NiAl(110)/O-terminated α-quartz SiO2(0001) coincidence interface with Co substituted on Ni sites, ground-state solute site, one solute per 1.74 nm² of interface, lattice-matched at 15:8 surface cells with a 30° twist, SiO2 strained by 2.9% and 0.8% by r²SCAN (remark: an idealized interface, with no sites tried inside the SiO2; the partner has distorted) => shortest Co-O distance from the solute 2.21 Å, shortest Co-Ni distance from the solute 2.39 Å, shortest Co-Al distance from the solute 2.40 Å, Bader charge of the Co solute -0.84 e, Hirshfeld magnetic moment of the Co solute 1.50 μB, Voronoi volume of the Co solute 13.7 Å³